DFT results

## VWN₂ [Imm2, #44]
r2SCAN+SOC results
density of states within about 0.2 eV of the Fermi level: 0.496 states/eV per atom
mean Fermi velocity: 3.936 10⁵ m/s

## Fe₄Ni [I4/m, #87], (110) surface, t_film = 4.4 Å
PBEsol results
density of states within about 0.2 eV of the Fermi level: 1.273 states/eV per atom
spin polarisation near the Fermi level: -65.91 %
largest spin moment on one atom: 2.858 μB

## FeTi [Pm3̄m, #221]
PW91 results
density of states within about 0.4 eV of the Fermi level: 0.373 states/eV per atom

## ordered KTa₀.₅Nb₀.₅O₃ [Fm3̄m, #225], neutral missing Ta atom, 40-atom supercell, elemental reference states
PBE results
remark: doubtful: it includes the strain energy of another functional's geometry
formation energy: 17.24 eV

## Sn2STe [Cm], (010) surface, 8.5 Å film
HSE06 results
ionization potential: 4.75 eV

## ordered Ta₀.₈Nb₀.₂N [P6̄m2, #187], neutral missing Ta atom (site 1 of 2), 40-atom supercell, elemental reference states
PET-OMAD-S (machine-learned potential) results
formation energy: 2.79 eV

## RuIrSi₄ [R3̄m, #166], (112̄0) surface, t_film = 6.0 Å
PBE results
density of states within about 0.2 eV of the Fermi level: 0.457 states/eV per atom

## NiSi₂ (nickel disilicide) [Fm3̄m, #225], (111) surface, t_film = 18.7 Å
PBE results
density of states within about 0.2 eV of the Fermi level: 0.309 states/eV per atom

## PbSn₄Te₅ [I4/mmm, #139], neutral missing Sn atom (site 1 of 2), 30-atom simulation cell
PBEsol results
calculated gap between filled and empty levels: 0.000 eV

## SnCSi22 [Amm2]
PET-MAD-S 1.6 (machine-learned potential) results
volume: 19.6 Å³/atom

## rhombohedral germanium(II) telluride, (112̄0) surface, t_film = 10.4 Å
RPBE results
remark: doubtful: it includes the strain energy of another functional's geometry
surface energy: 0.18 J/m2

## Si3C [Imm2], neutral C vacancy, 40-atom cell, Si-rich
r2SCAN results
formation energy: 1.20 eV

## HfVSi [P4/nmm], (100) surface, 3.6 Å film
PBEsol results
surface energy: 2.74 J/m2

## Zr2CN [P-3m1], neutral Zr vacancy (next to 6 C), 36-atom cell, from the pure elements
PBE results
formation energy: 8.44 eV

## Hg₃AsSe₃SI [P6₃mc, #186], nanosheet, 1L
PBE+D3(BJ) results
cleavage energy: 0.40 J/m2

## Al (aluminium), thin (112̄0)-oriented layer, roughly 10 Å in thickness, outermost Al sites occupied by Sc
PBE results
work function: 3.39 eV

## ordered In₀.₅Ga₀.₅Te [R3̄m, #166], neutral Ga antisite on the Te site, 28-atom supercell, elemental reference states
r2SCAN results
formation energy: 0.80 eV

## ordered In₀.₅Ga₀.₅AlO₃ [R3, #146], neutral missing Ga atom, 40-atom supercell, elemental reference states
MACE-MPA-0+D3(BJ) (machine-learned potential) results
formation energy: 8.25 eV

## ordered Ga₀.₈Al₀.₂As [Cm, #8], (112̄0) surface, t_film = 8.1 Å
MS2 results
ionization potential: 5.26 eV

## HfZr₂N₃ [C2/m, #12], (010) surface, t_film = 9.6 Å
MACE-MPA-0 (machine-learned potential) results
surface energy: 2.51 J/m2

## cubic lutetium dihydride, (110) surface, t_film = 14.2 Å
revPBE+D3(BJ) results
remark: doubtful: it includes the strain energy of another functional's geometry
surface energy: 1.74 J/m2

## Ni₂₀B₆Sn₃ [Fm3̄m, #225], neutral missing B atom, 29-atom supercell, elemental reference states
PBEsol results
remark: doubtful
formation energy: 1.95 eV

## Hf2TiS6 [C2/m]
LDA results
remark: doubtful: it includes the strain energy of another functional's geometry
formation energy: -1.61 eV/atom

## Ta₂VN₃ [P6̄, #174]
LDA results
remark: doubtful: it includes the strain energy of another functional's geometry
formation energy: -1.68 eV/atom